Computed values

formula & system & functional & remark & C_Q (e²qQ/h) of ¹⁷O [MHz] & asymmetry ηQ of the quadrupole coupling tensor \\
\hline
amorphous InGaZnO4 with a low mass density of 5.24 g cm⁻³ & O atom (of a hydroxyl; neighbours Zn at 2.15 Å (which has 5 O), In at 2.21 Å (6 O), In at 2.31 Å (5 O); H at 0.967 Å; 0.97 Å from the defect) at interstitial H (charge -1; as a hydroxyl; nearest metals Zn at 2.6 Å, In at 2.7 Å, In at 2.7 Å, Ga at 3.0 Å and Ga at 3.3 Å) & LAK on r2SCAN geometries & such values missed their lab check; a learned potential made the glass; metals trap two of the electrons, and in HSE06 such forms are almost never as stable as charge +1; includes a lasting rearrangement of the glass & -6.86 & 0.16 \\